Calculated properties

SrCa2LaIr (P4/mmm, no. 123), Sc atom occupying a Sr lattice site (ScSr), x_Sc = 25% / BLYP / density of states within about 0.4 eV of the Fermi level 0.839 states/eV per atom
Ta3Mo3C5N (P2, no. 3) / GGA-PBEsol / density of states within about 0.4 eV of the Fermi level 0.487 states/eV per atom / shear modulus (Hill average) 208.1 GPa / Young's modulus (Hill average) 519.7 GPa / highest zone-centre vibration of the computed cell 673.9 cm⁻¹ / energy of mixing from TaMoN2 and TaMoC2 in the Pmm2 structure -44.27 meV/atom / Poisson's ratio (Hill average) 0.249
SnSb11 (P3m1, no. 156) / LDA / density of states within about 0.4 eV of the Fermi level 0.270 states/eV per atom
CrRhAs (P31m, no. 157), Cu atom occupying a Cr lattice site (CuCr), 1 in every 9 substituted / r²SCAN (remark: not the ground state) / density of states within about 0.4 eV of the Fermi level 0.477 states/eV per atom / spin polarisation near the Fermi level 32.76 % / net spin moment of the cell 30.45 μB / largest spin moment on one atom 3.615 μB
Ba2CuTeO6 (I4/mmm) / GGA-PBEsol / density of states within about 0.4 eV of the Fermi level 0.247 states/eV per atom / spin polarisation near the Fermi level -32.39 % / largest spin moment on one atom 0.570 μB
Zr3Co (Cmcm, no. 63) / r²SCAN / density of states within about 0.4 eV of the Fermi level 1.139 states/eV per atom
LiMgWPd9 (I4/mmm, no. 139) / GGA-PBEsol / density of states within about 0.4 eV of the Fermi level 0.768 states/eV per atom / energy of mixing from Mg2WPd9 and Li2WPd9 in the P4/mmm structure 3.950 meV/atom
WS3 (P6/mmm) / vdW-DF2 / density of states within about 0.4 eV of the Fermi level 0.523 states/eV per atom
GeSi6C6Sn (Cm, no. 8), neutral vacancy on the Si sublattice (VSi) (site 5 of 6), supercell size: 28 atoms / r²SCAN / density of states within about 0.4 eV of the Fermi level 0.031 states/eV per atom
Ti4N (Cmmm, no. 65), O atom occupying a N lattice site (ON), 1 in every 6 substituted / r²SCAN+D3(BJ) / density of states within about 0.4 eV of the Fermi level 0.710 states/eV per atom
Bi5S7 (C2/m, no. 12) / r²SCAN+rVV10 / density of states within about 0.4 eV of the Fermi level 0.293 states/eV per atom
TaSi2 (P3112), Co substituting for Ta, 1 in 9 / GGA-PBEsol / density of states within about 0.4 eV of the Fermi level 0.327 states/eV per atom
SnGe (P-4m2, no. 115), Si atom occupying a Sn lattice site (SiSn) (site 1 of 2), 1 in every 16 substituted / r²SCAN / density of states within about 0.4 eV of the Fermi level 0.090 states/eV per atom
CaCu2O3 (Pmmn, no. 59), Au atom occupying a Cu lattice site (AuCu), 1 in every 16 substituted / LDA (remark: doubtful: the cells may differ in a second way, such as a distortion that only some of them made, so their differences needn't come from the stated change) / density of states within about 0.4 eV of the Fermi level 0.262 states/eV per atom
Ti5Ta3N4 (P4mm, no. 99), O atom occupying a N lattice site (ON) (site 4 of 4), 1 in every 16 substituted / HSE / density of states within about 0.4 eV of the Fermi level 0.448 states/eV per atom
Ag6Cu5Al (Amm2, no. 38), neutral vacancy on the Ag sublattice (VAg) (next to 6 Ag and 6 Cu), supercell size: 36 atoms / r²SCAN / density of states within about 0.4 eV of the Fermi level 0.300 states/eV per atom
Mg3Pt12Ge (P4/mmm, no. 123), neutral Mg-on-Pt antisite (MgPt) (site 3 of 5), supercell size: 32 atoms / optPBE-vdW / density of states within about 0.4 eV of the Fermi level 0.641 states/eV per atom
InGa3As3Sb (R3m), Cd substituting for Ga (site 1 of 3), 1 in 12 / LDA / density of states within about 0.4 eV of the Fermi level 0.096 states/eV per atom
Mg3TiCo3Rh (I2_12_12_1, no. 24) / r²SCAN / density of states within about 0.4 eV of the Fermi level 0.702 states/eV per atom / energy of mixing from Mg3TiRh4 and Mg3TiCo4 in the P4/mmm structure 5.299 meV/atom
Ge5SiC (Imm2, no. 44), In atom occupying a Ge lattice site (InGe) (site 7 of 10), x_In = 5% / GGA-PBEsol / density of states within about 0.4 eV of the Fermi level 0.152 states/eV per atom
Hf3TaN4 (Pmm2), Ti substituting for Hf (site 2 of 3), 1 in 12 / GGA-PBEsol / density of states within about 0.4 eV of the Fermi level 0.324 states/eV per atom
Hf2Ta3NbC6 (P-1) / HSE03 / density of states within about 0.4 eV of the Fermi level 0.248 states/eV per atom
TiWMo2Co12 (P-6m2) / r²SCAN+SOC / density of states within about 0.4 eV of the Fermi level 0.854 states/eV per atom
C1b NiMnSb, neutral Sb interstitial (Sb_i), supercell size: 24 atoms / GGA-PBEsol / density of states within about 0.4 eV of the Fermi level 0.463 states/eV per atom / spin polarisation near the Fermi level 6.09 % / net spin moment of the cell 29.71 μB / largest spin moment on one atom 3.635 μB